First-principles data

1. Y3PtAu2In3 in P-62m: DFT-r2SCAN wavelength (dip in reflectance) 420 nm, reflectance (dip in reflectance) 44 %
2. AuNiBa2As2 in P-6m2: r²SCAN+rVV10 wavelength (dip in reflectance) 410 nm, reflectance (dip in reflectance) 28 %
3. Ga3Zn8Ba3 in C2/m: DFT-r2SCAN wavelength (dip in reflectance) 630 nm, reflectance (dip in reflectance) 56 %
4. CuCaP2 in Cmcm: DFT-r2SCAN wavelength (dip in reflectance) 460 nm, reflectance (dip in reflectance) 37 %
5. Ga2SnSb in I-42d: r²SCAN+rVV10 wavelength (dip in reflectance) 710 nm, reflectance (dip in reflectance) 26 %
6. CaY2Ir2 in P4/mbm: DFT-r2SCAN wavelength (dip in reflectance) 520 nm, reflectance (dip in reflectance) 46 %
7. Mg9YSr2 in R-3m: DFT-r2SCAN wavelength (dip in reflectance) 480 nm, reflectance (dip in reflectance) 61 %
8. Nb3TiMg4N8 in R-3m: DFT-r2SCAN wavelength (dip in reflectance) 700 nm, reflectance (dip in reflectance) 8 %
9. Sn4AgPt3La2 in P-4m2: DFT-r2SCAN wavelength (dip in reflectance) 430 nm, reflectance (dip in reflectance) 38 %
10. In3Au2Sc3 in P-62m: DFT-r2SCAN wavelength (dip in reflectance) 400 nm, reflectance (dip in reflectance) 48 %
11. AlPdNiLa in P-3m1: DFT-r2SCAN wavelength (dip in reflectance) 470 nm, reflectance (dip in reflectance) 42 %
12. Pd2LaSr in P2_1/m: DFT-r2SCAN wavelength (dip in reflectance) 470 nm, reflectance (dip in reflectance) 41 %
13. ZnY8P3Te4 in R-3m: r²SCAN+rVV10 wavelength (dip in reflectance) 630 nm, reflectance (dip in reflectance) 23 %
14. IrRh2RuLa6 in R3: DFT-r2SCAN wavelength (dip in reflectance) 580 nm, reflectance (dip in reflectance) 48 %
15. ScRhIrGa in F-43m: DFT-r2SCAN wavelength (dip in reflectance) 410 nm, reflectance (dip in reflectance) 37 %
16. Zn9Mg2Sr in R-3m: DFT-r2SCAN wavelength (dip in reflectance) 690 nm, reflectance (dip in reflectance) 68 %
17. Bi3Te4 in Cmmm: r²SCAN+rVV10 wavelength (dip in reflectance) 410 nm, reflectance (dip in reflectance) 62 %
18. ScYGe2 in Pmc2_1: DFT-r2SCAN wavelength (dip in reflectance) 650 nm, reflectance (dip in reflectance) 41 %
19. InCa2Si2 in Cmmm: DFT-r2SCAN wavelength (dip in reflectance) 540 nm, reflectance (dip in reflectance) 42 %
20. YCmO4 in R-3m: DFT-r2SCAN wavelength (dip in reflectance) 460 nm, reflectance (dip in reflectance) 12 %
21. CuZrY in P4/nmm: DFT-r2SCAN wavelength (dip in reflectance) 480 nm, reflectance (dip in reflectance) 45 %
22. LaBaN4 in C2: DFT-r2SCAN wavelength (dip in reflectance) 430 nm, reflectance (dip in reflectance) 24 %
23. NiRhCuSb in F-43m: DFT-r2SCAN wavelength (dip in reflectance) 580 nm, reflectance (dip in reflectance) 35 %
24. Ti2NbNi2 in P4/mbm: DFT-r2SCAN wavelength (dip in reflectance) 410 nm, reflectance (dip in reflectance) 53 %
25. B11 AgTi in P4/nmm: DFT-r2SCAN wavelength (dip in reflectance) 500 nm, reflectance (dip in reflectance) 60 %
26. GaAg2Ba in P6_3/mmc: DFT-r2SCAN wavelength (dip in reflectance) 420 nm, reflectance (dip in reflectance) 23 %
27. MoNb in Pm-3m: DFT-r2SCAN wavelength (dip in reflectance) 530 nm, reflectance (dip in reflectance) 53 %
28. AlCu3Se4 in I-42m: DFT-r2SCAN wavelength (dip in reflectance) 600 nm, reflectance (dip in reflectance) 3 %
29. AlZnTi in P-6m2: DFT-r2SCAN wavelength (dip in reflectance) 480 nm, reflectance (dip in reflectance) 38 %
30. CoYP in P6_3/mmc: DFT-r2SCAN wavelength (dip in reflectance) 400 nm, reflectance (dip in reflectance) 21 %
31. Pd2La2AsP in P-6m2: DFT-r2SCAN wavelength (dip in reflectance) 430 nm, reflectance (dip in reflectance) 38 %
32. AlRh2Hf2 in Immm: DFT-r2SCAN wavelength (dip in reflectance) 490 nm, reflectance (dip in reflectance) 39 %